Computed values

intermetallic Y₅Ag₂In [I4/mcm, #140], neutral V_In defect, 32-atom host supercell | PBEsol | density of states within about 0.4 eV of the Fermi energy 1.215 states/eV per atom